crystal	symmetry	case	functional	result
AgAlS2	P3m1	+1.5% shear strain between [1-100] and [0001]	PET-OMat-S (machine-learned potential)	energy difference ΔE with respect to the unstrained lattice 0.212 meV per atom; shear stress τ 0.256 GPa
RuTi₂O₆	P312	+1.5% biaxial strain in the (0001) plane	PET-OMat-S (machine-learned potential)	energy difference ΔE with respect to the unstrained lattice 4.556 meV per atom; average in-plane stress (σ_xx + σ_yy)/2 (tensile > 0) 4.596 GPa
ordered Ta₀.₅Nb₀.₅Mo₄	P4/m	+1% biaxial strain in the (100) plane	CHGNet 0.3.0 (machine-learned potential)	energy difference ΔE with respect to the unstrained lattice 1.767 meV per atom; average in-plane stress (σ_xx + σ_yy)/2 (tensile > 0) 1.737 GPa
Cd₃S₂Te	Cm	+3% biaxial strain in the (001) plane	Stillinger-Weber (force field)	energy difference ΔE with respect to the unstrained lattice 16.39 meV per atom; average in-plane stress (σ_xx + σ_yy)/2 (tensile > 0) 3.073 GPa
ordered Cs₀.₅Na₀.₅BiTi₂O₆	Amm2	-1.5% biaxial strain in the (001) plane, other dimensions held	MACE-MPA-0 (machine-learned potential)	energy difference ΔE with respect to the unstrained lattice 4.245 meV per atom; average in-plane stress (σ_xx + σ_yy)/2 (tensile > 0) -3.189 GPa
Fe7Ni	Pmmm	-2% biaxial strain in the (100) plane	EAM (force field)	energy difference ΔE with respect to the unstrained lattice 4.712 meV per atom; average in-plane stress (σ_xx + σ_yy)/2 (tensile > 0) -3.312 GPa
NiAuAgIn₂	P3m1	-3% uniaxial strain along [11-20], other dimensions held	PET-OMat-S (machine-learned potential)	energy difference ΔE with respect to the unstrained lattice 6.274 meV per atom; applied uniaxial stress (σ > 0 for tension) -3.612 GPa
Co₂C	Pnnm	-2.25% uniaxial strain along [100], other dimensions held	PET-OMAD-S (machine-learned potential)	energy difference ΔE with respect to the unstrained lattice 5.367 meV per atom; applied uniaxial stress (σ > 0 for tension) -8.878 GPa